DFT results

Q³ α-cristobalite SiO2(101) surface (4.9 SiOH nm⁻²), band of the O-H stretch of hydrogen-bonded OH bonded to Si (the higher in wavenumber of 2 such; one mode per cell) at the reacting site before the step Zr-O-H* + HfCl4 → Zr-O-HfCl3* + HCl (earlier: ZrCl4 binds at O-H and loses Cl as HCl, then H2O replaces the grafted group's Cl with OH, releasing HCl (three times)), A_cell = 1.6 nm² by r2SCAN+rVV10 (remark: such values missed their lab check in r2SCAN+rVV10; rough for a hydrogen-bonded group) → anharmonic frequency (Morse estimate) 3105 cm^-1